With r2SCAN meta-GGA, we obtain for NiP3 (Im-3) a shear modulus of 85 GPa and a Young's modulus (Y) of 209 GPa.
Calculations on AlFe3Mn4 (Fmmm) with r2SCAN meta-GGA yield a bulk modulus B of 120 GPa.
With r2SCAN meta-GGA, we obtain for Ca2BiO2(AsO4) (Cmc21) a computed band gap of 3.80 eV.
With r²SCAN+rVV10, we obtain for Hf2AlC MAX phase (P63/mmc) a volume per atom of 16.4 Å³ per atom.
Calculations on ZnHgMg2S4 (Pmn21) with r2SCAN meta-GGA yield a volume per atom of 22.6 Å³ per atom.
With r2SCAN meta-GGA, we obtain for a (10-14)-oriented Ge2TeS surface (R-3m) an ionization energy of 4.35 eV.
Calculations on a (113)-oriented Pd5GeSb surface (P4/mmm) with r2SCAN meta-GGA yield a specific surface energy of 1.27 J/m2.
With r2SCAN meta-GGA, we obtain for YRbO2 (R-3m) a formation energy from the elements of -2.96 eV/atom.
Calculations on Pd3SrO6 (Cmmm) with HSE06 hybrid DFT yield a computed E_g (direct) of 1.11 eV.
Calculations on trirutile-type MgBi2O6 (temperature: 300) with HSE06 hybrid DFT yield a HSE06 BTE lattice thermal conductivity κ_L in the best-conducting direction at 300 K of 15.09 W m⁻¹ K⁻¹, an average lattice thermal conductivity without isotope scattering at 300 K from the Boltzmann transport equation using HSE06 of 14.02 W m⁻¹ K⁻¹, a four-phonon scattering fraction for heat-carrying phonons at 300 K (BTE, HSE06) of 3.3 %, a Λ_50 at 300 K (phonon BTE, HSE06) of 74.4 nm, a 300 K lattice thermal conductivity (LTC) along a from the Peierls–Boltzmann equation using HSE06 of 13.43 W m⁻¹ K⁻¹ and a BTE-calculated LTC along the b axis at 300 K using HSE06 of 13.43 W m⁻¹ K⁻¹.
With HSE06 hybrid DFT, we obtain for Ga4HgSb4Te (R3m) a formation energy from the elements of -0.25 eV/atom.
Calculations on InKO2 (R-3m) with r²SCANh yield a computed band gap of 3.67 eV.
Calculations on a (0001)-oriented Bi2Si3O9 surface (P63/m) with r2SCAN meta-GGA yield an ionization energy of 4.84 eV.
Calculations on double perovskite TiZnLa2O6 with Boltzmann equation in r²SCAN yield a wave-like tunneling fraction of the lattice thermal conductivity at 300 K from the Boltzmann transport equation with r2SCAN of 16.10 %, a κ_L anisotropy (max/min) at 300 K from the r²SCAN phonon BTE of 1.35, a minimum over directions of the lattice thermal conductivity κ_l at 300 K from r2SCAN Boltzmann transport of 2.66 W m⁻¹ K⁻¹, a r2SCAN Boltzmann-equation mean phonon linewidth relative to frequency at 300 K of 3.80 % and a r²SCAN-calculated mean κ_ph at 300 K of 3.16 W m⁻¹ K⁻¹.
With G0W0@r²SCAN, with spin-orbit coupling where it matters, at 300 K, we obtain for TiSn2O6 (P42/mnm) an n-type DOS effective mass m_d* at the G₀W₀ level of 1.20 m0.
Calculations on rock-salt DySe with PBEsol with the coupling to phonons yield a Sommerfeld coefficient of 3.86 mJ/(mol K²).